orthorhombic ZnCd2SSe2 (space group Imm2, no. 44) was studied in HISS+SOC, where its calculated bandgap energy equals 2.13 eV.
Within DFT-LDA, Ba3Sr3B2P2O6 (space group P-6m2) is found to have a mh* (harmonic average over directions) of 0.774 m_e and a mixing energy relative to Sr3BPO3 and Ba3BPO3 in the P63/mmc structure of 16.36 meV atom⁻¹.
Within r2SCAN-L, orthorhombic Ga2In3P4As (space group Imm2, no. 44) (under biaxial strain of -0.5% in the (001) plane) is found to have a strain energy per atom of 0.457 meV atom⁻¹ and an average in-plane stress (σxx + σyy)/2 (tensile > 0) of -0.506 GPa.
Within DFT (PBEsol), In2Al3As3P2 (space group R3m) (at 3 GPa) is found to have a lowest zone-centre optic mode frequency (negative when imaginary) of 38.65 1/cm, an average ε∞ of 9.917, a static refractive index n(0) averaged over directions of 3.149 and an extraordinary minus ordinary refractive index of 0.034.
tetragonal K2GeMoN4 (space group I-4, no. 82) was studied in MACE-MPA-0 (machine-learned potential) (remark: without LO-TO splitting), where its ω_max(Γ) equals 873 1/cm.
Within TM, MoRuAl (space group I4mm) is found to have a mean atomic volume of 14.1 Å^3/atom.
Within HSE06+D3(BJ), orthorhombic Sb4Se3 (space group Pnma, no. 62) is found to have a calculated bandgap energy of 1.85 eV.
Within MACE-MPA-0 (machine-learned potential), rhombohedral Ga5InB2Sb8 (space group R3m, no. 160) is found to have an elastic stiffness coefficient c44 of 20.66 GPa, an isotropic Poisson ratio (VRH) of 0.307, an empirical Vickers hardness estimate of 3.478 GPa, a longitudinal sound velocity vl (polycrystalline) of 3.884 km/s, a polycrystalline transverse sound velocity of 2.049 km/s and a Debye characteristic temperature from elastic data of 225.7 K.
Pd5Ag3 (space group Cmmm) was studied in PBEsol+DMFT, where its max. long-lived d moment (PM state) equals 0.064 μ_B, its instantaneous d-shell moment (maximum over sites) equals 0.637 μ_B and its m*/m_band equals 1.105.
hexagonal BiCa (space group P63/mmc, no. 194) (under biaxial strain of -0.8% in the (0001) plane) was studied in r2SCAN+SOC, where its mean atomic volume equals 34.2 Å^3/atom.
Within DFT (PBEsol), B11 AuTi (+1.12% [110]/[001] shear strain) (remark: without LO-TO splitting) is found to have an ω_max(Γ) of 290 1/cm.
Within r2SCAN+D3(BJ), orthorhombic InLiSSe (space group I212121, no. 24) (+3% [100] uniaxial strain) is found to have a lowest zone-centre optic mode frequency (negative when imaginary) of 76.52 1/cm, an average ε∞ of 5.003 and a static refractive index n(0) averaged over directions of 2.237.
orthorhombic Al2SiO5 (space group Cmcm, no. 63) was studied in DFT (PBEsol), where its lowest zone-centre optic mode frequency (negative when imaginary) equals 158.1 1/cm, its average ε∞ equals 3.146 and its static refractive index n(0) averaged over directions equals 1.774. As measured, Al2SiO5 (sillimanite, Pnma) has a refractive index of 1.66 (at 589 nm).
Within DFT (PBEsol), rhombohedral YCsTe2 (space group R3m, no. 160) is found to have a lowest zone-centre optic mode frequency (negative when imaginary) of 52.57 1/cm, an average ε∞ of 6.859, an average lattice thermal conductivity at 300 K of 1.726 W/mK, a lattice thermal conductivity perpendicular to the c axis at 300 K of 1.937 W/mK, a κph ∥ c at 300 K of 1.305 W/mK and a mean κ_lat of the monoisotopic crystal at T = 300 K of 1.732 W/mK.
tetragonal Sn2GaIn (space group P4/mmm, no. 123) was studied in r2SCAN meta-GGA, where its density of states within about 0.2 eV of the Fermi energy equals 0.435 states/eV per atom, its mean Fermi speed equals 12.44 10⁵ m/s, its unscreened plasma energy averaged over polarisation directions equals 9.730 eV, its Drude ħω_p (ab-plane component) equals 9.954 eV, its Drude plasma energy ħω_p along the c axis equals 9.265 eV and its orientationally averaged ρλ figure of merit equals 7.717 10⁻¹⁶ Ω m².
orthorhombic Ga4AgCuAs2S4 (space group C222, no. 21) was studied in r2SCAN meta-GGA, where its mh* (harmonic average over directions) equals 0.230 m_e, its highest Γ-point phonon frequency of the simulation cell equals 343.2 1/cm and its mixing energy relative to CuGa2AsS2 and AgGa2AsS2 in the I-4m2 structure equals 7.751 meV atom⁻¹.
Within TM, rhombohedral Cu5Ir (space group R32, no. 155) (remark: doubtful: it includes the strain energy of another functional's geometry) is found to have a formation energy from the elements of 0.09 eV/atom.
Within DFT (PBEsol), tetragonal Al3AgCo2 (space group P4/mmm, no. 123) is found to have an elastic stiffness coefficient c33 of 160.0 GPa, an elastic stiffness coefficient c44 of 86.46 GPa, an unscreened plasma energy averaged over polarisation directions of 4.435 eV, a Drude ħω_p (ab-plane component) of 4.191 eV, a Drude plasma energy ħω_p along the c axis of 4.887 eV and an orientationally averaged ρλ figure of merit of 12.34 10⁻¹⁶ Ω m².
Within r2SCAN meta-GGA, MgCd5S6 (space group R3) is found to have a mean atomic volume of 24.9 Å^3/atom.
Within DFT (PBEsol), orthorhombic ZrTaSi (space group Fmmm, no. 69) (remark: doubtful: it relaxed to a cell whose proportions differ from the given one's by over 8%) is found to have a formation energy from the elements of -0.73 eV/atom.
Within optB88-vdW, Heusler FeCo2Ge (space group Fm-3m) is found to have a calculated bandgap energy of 0.00 eV.
Within MS2, orthorhombic W2VTa (space group Imm2, no. 44) is found to have a mean atomic volume of 15.4 Å^3/atom.
monoclinic PbHfGe2O8 (space group C2/m, no. 12) was studied in DFT (PBEsol), where its calculated bandgap energy equals 1.01 eV.
KTlIn2Cl4 (space group P2/m) was studied in DFT (PBEsol), where its mean atomic volume equals 31.1 Å^3/atom.
Within r2SCAN meta-GGA, RbMgTlF4 (space group I4mm) is found to have a lowest zone-centre optic mode frequency (negative when imaginary) of 52.60 1/cm, an average ε∞ of 2.624, a static refractive index n(0) averaged over directions of 1.620 and an extraordinary minus ordinary refractive index of -0.055.
Within HSE06 hybrid DFT, tetragonal Bi2SnZn (space group I-42d, no. 122) (-1.5% [001] uniaxial strain) is found to have a mean atomic volume of 34.7 Å^3/atom.
Within HSE06 hybrid DFT, trigonal InPbCsCl6 (space group P312, no. 149) (-1.6% [11-20] uniaxial strain) is found to have a mean atomic volume of 37.7 Å^3/atom.
Within DFT-LDA, cubic Li2RbAs (space group Fm-3m, no. 225) is found to have a lowest zone-centre optic mode frequency (negative when imaginary) of 107.8 1/cm.
tetragonal PtTa4 (space group I4/m, no. 87) was studied in DFT-LDA (remark: doubtful: it includes the strain energy of another functional's geometry), where its formation energy from the elements equals -0.26 eV/atom.
trigonal IrNaCs2Cl6 (space group P-3m1, no. 164) was studied in mBJ, where its mh* (harmonic average over directions) equals 5.210 m_e.
Within sX-LDA, monoclinic InCu5 (space group C2/m, no. 12) is found to have a density of states within about 0.2 eV of the Fermi energy of 0.216 states/eV per atom.
Pt2CuAl3 (space group P-3m1) was studied in DFT (PBEsol), where its density of states within about 0.2 eV of the Fermi energy equals 0.214 states/eV per atom, its G_Hill equals 55.16 GPa, its VRH Young's modulus equals 149.8 GPa, its elastic stiffness coefficient c11 equals 279.0 GPa, its elastic stiffness coefficient c12 equals 138.2 GPa and its elastic stiffness coefficient c13 equals 112.5 GPa.